CaBiS2Br [C2/m], Cl_S center (4-fold site), site fraction 1/12 by r2SCAN → energy of substitution 0.1 eV